* nickel monosilicide (NiSi) [Pnma], free-standing (010) slab, 3 nm thick,, 18 atomic layers thick, [100] transport at 300 K, states projected onto atom-centered spheres: r2SCAN share of the ballistic conductance (layer 7 from the top, Ni/Si) 5.4 %, share of the ballistic conductance (layer 8 from the top, Ni/Si) 5.4 %, share of the ballistic conductance (layer 9 from the top, Ni/Si) 5.2 %